First-principles data

alpha-aluminum oxide [R-3c], Pd_{i} diffusion, path: the lowest for long-range travel, charge +2 by PBEsol (remark: a change of spin could lower the barrier; the supercell may bias an open shell's anisotropy; not checked against measurements) → lowest eigenvalue of the saddle-point elastic dipole tensor relative to the orientation-averaged ground state (positive for lattice expansion) -2.6 eV, intermediate principal component of the activation elastic dipole, saddle point minus orientation-averaged ground state (positive if it expands the crystal) 8.6 eV, ΔP_max, largest principal elastic dipole of the transition state after subtracting the orientation-averaged ground-state dipole (positive for dilatation of the crystal) 11.7 eV
hafnon (hafnium silicate), Pd_{i} diffusion, path: the lowest for long-range travel along one line, charge 0 by PBEsol (remark: not checked against measurements) → lowest eigenvalue of the saddle-point elastic dipole tensor relative to the orientation-averaged ground state (positive for lattice expansion) -3.3 eV, intermediate principal component of the activation elastic dipole, saddle point minus orientation-averaged ground state (positive if it expands the crystal) -1.5 eV, ΔP_max, largest principal elastic dipole of the transition state after subtracting the orientation-averaged ground-state dipole (positive for dilatation of the crystal) 2.3 eV
bixbyite scandia, migration of the Ti_{Sc}–V_{Sc} pair, path: the lowest for long-range travel, charge -2 by HSE06 (remark: a rival form or path lies close; not checked against measurements) → lowest eigenvalue of the saddle-point elastic dipole tensor relative to the orientation-averaged ground state (positive for lattice expansion) -4.7 eV, intermediate principal component of the activation elastic dipole, saddle point minus orientation-averaged ground state (positive if it expands the crystal) 8.5 eV, ΔP_max, largest principal elastic dipole of the transition state after subtracting the orientation-averaged ground-state dipole (positive for dilatation of the crystal) 17.8 eV
bromellite (beryllium oxide), Ca_{i} diffusion, path: the lowest for long-range travel within one plane, charge +2 by PBEsol (remark: depends on the cell's size; not checked against measurements) → lowest eigenvalue of the saddle-point elastic dipole tensor relative to the orientation-averaged ground state (positive for lattice expansion) -8.6 eV, intermediate principal component of the activation elastic dipole, saddle point minus orientation-averaged ground state (positive if it expands the crystal) -6.6 eV, ΔP_max, largest principal elastic dipole of the transition state after subtracting the orientation-averaged ground-state dipole (positive for dilatation of the crystal) 15.3 eV
zircon (ZrSiO4), Mo_{i} diffusion, path: the lowest for long-range travel along one line, charge +2 by HSE06 (remark: the supercell may bias an open shell's anisotropy; not checked against measurements) → lowest eigenvalue of the saddle-point elastic dipole tensor relative to the orientation-averaged ground state (positive for lattice expansion) -3.9 eV, intermediate principal component of the activation elastic dipole, saddle point minus orientation-averaged ground state (positive if it expands the crystal) 3.5 eV, ΔP_max, largest principal elastic dipole of the transition state after subtracting the orientation-averaged ground-state dipole (positive for dilatation of the crystal) 9.9 eV
cubic Y2O3 [Ia-3], Fe migration by the vacancy mechanism, path: the lowest for long-range travel, on Y's site, paired with a vacancy of Y, charge -3 by HSE06 (remark: a rival form or path lies close; the supercell may bias an open shell's anisotropy; not checked against measurements) → lowest eigenvalue of the saddle-point elastic dipole tensor relative to the orientation-averaged ground state (positive for lattice expansion) -12.2 eV, intermediate principal component of the activation elastic dipole, saddle point minus orientation-averaged ground state (positive if it expands the crystal) -4.0 eV, ΔP_max, largest principal elastic dipole of the transition state after subtracting the orientation-averaged ground-state dipole (positive for dilatation of the crystal) 7.0 eV
rutile germania [P42/mnm], migration of the S_{O}–V_{O} pair, path: the lowest for long-range travel, charge 0 by HSE06 (remark: a rival form or path lies close; not checked against measurements) → lowest eigenvalue of the saddle-point elastic dipole tensor relative to the orientation-averaged ground state (positive for lattice expansion) 14.5 eV, intermediate principal component of the activation elastic dipole, saddle point minus orientation-averaged ground state (positive if it expands the crystal) 20.7 eV, ΔP_max, largest principal elastic dipole of the transition state after subtracting the orientation-averaged ground-state dipole (positive for dilatation of the crystal) 28.9 eV
zinc-blende aluminum arsenide, Au_{i} diffusion, path: the lowest for long-range travel, charge +1 by PBEsol (remark: a rival form or path lies close; not checked against measurements) → lowest eigenvalue of the saddle-point elastic dipole tensor relative to the orientation-averaged ground state (positive for lattice expansion) -2.0 eV, intermediate principal component of the activation elastic dipole, saddle point minus orientation-averaged ground state (positive if it expands the crystal) -1.1 eV, ΔP_max, largest principal elastic dipole of the transition state after subtracting the orientation-averaged ground-state dipole (positive for dilatation of the crystal) -1.1 eV
anatase titanium dioxide [I41/amd], Ca_{i} diffusion, path: the lowest for long-range travel, charge +2 by PBEsol (remark: a rival form or path lies close; not checked against measurements) → lowest eigenvalue of the saddle-point elastic dipole tensor relative to the orientation-averaged ground state (positive for lattice expansion) -9.6 eV, intermediate principal component of the activation elastic dipole, saddle point minus orientation-averaged ground state (positive if it expands the crystal) 4.3 eV, ΔP_max, largest principal elastic dipole of the transition state after subtracting the orientation-averaged ground-state dipole (positive for dilatation of the crystal) 17.4 eV
zinc-blende InP [F-43m], He migration by the interstitial mechanism, path: the lowest for long-range travel, charge 0 by r²SCAN (remark: a rival form or path lies close; this method missed its lab check) → lowest eigenvalue of the saddle-point elastic dipole tensor relative to the orientation-averaged ground state (positive for lattice expansion) -1.7 eV, intermediate principal component of the activation elastic dipole, saddle point minus orientation-averaged ground state (positive if it expands the crystal) 2.5 eV, ΔP_max, largest principal elastic dipole of the transition state after subtracting the orientation-averaged ground-state dipole (positive for dilatation of the crystal) 2.5 eV
cubic BAs [F-43m], Ta migration by the interstitial mechanism, path: the lowest for long-range travel, charge 0 by PBEsol (remark: a rival form or path lies close; not checked against measurements) → lowest eigenvalue of the saddle-point elastic dipole tensor relative to the orientation-averaged ground state (positive for lattice expansion) -6.7 eV, intermediate principal component of the activation elastic dipole, saddle point minus orientation-averaged ground state (positive if it expands the crystal) -4.0 eV, ΔP_max, largest principal elastic dipole of the transition state after subtracting the orientation-averaged ground-state dipole (positive for dilatation of the crystal) 29.8 eV
sphalerite (zinc sulphide), Pd_{i} diffusion, path: the lowest for long-range travel, charge 0 by PBEsol (remark: not checked against measurements) → lowest eigenvalue of the saddle-point elastic dipole tensor relative to the orientation-averaged ground state (positive for lattice expansion) 0.6 eV, intermediate principal component of the activation elastic dipole, saddle point minus orientation-averaged ground state (positive if it expands the crystal) 2.4 eV, ΔP_max, largest principal elastic dipole of the transition state after subtracting the orientation-averaged ground-state dipole (positive for dilatation of the crystal) 3.6 eV
cubic boron nitride, Cr_{i} diffusion, path: the lowest for long-range travel, charge 0 by PBEsol (remark: not checked against measurements) → lowest eigenvalue of the saddle-point elastic dipole tensor relative to the orientation-averaged ground state (positive for lattice expansion) -30.4 eV, intermediate principal component of the activation elastic dipole, saddle point minus orientation-averaged ground state (positive if it expands the crystal) 2.6 eV, ΔP_max, largest principal elastic dipole of the transition state after subtracting the orientation-averaged ground-state dipole (positive for dilatation of the crystal) 41.7 eV
periclase (magnesium oxide), migration of the Cd_{Mg}–V_{Mg} pair, path: the lowest for long-range travel, charge -2 by HSE06 (remark: not checked against measurements) → lowest eigenvalue of the saddle-point elastic dipole tensor relative to the orientation-averaged ground state (positive for lattice expansion) -1.0 eV, intermediate principal component of the activation elastic dipole, saddle point minus orientation-averaged ground state (positive if it expands the crystal) 2.6 eV, ΔP_max, largest principal elastic dipole of the transition state after subtracting the orientation-averaged ground-state dipole (positive for dilatation of the crystal) 15.6 eV
fluorite calcium fluoride, Ni_{i} diffusion, path: the lowest for long-range travel, charge 0 by r²SCAN (remark: not checked against measurements) → lowest eigenvalue of the saddle-point elastic dipole tensor relative to the orientation-averaged ground state (positive for lattice expansion) -7.6 eV, intermediate principal component of the activation elastic dipole, saddle point minus orientation-averaged ground state (positive if it expands the crystal) -5.4 eV, ΔP_max, largest principal elastic dipole of the transition state after subtracting the orientation-averaged ground-state dipole (positive for dilatation of the crystal) -2.3 eV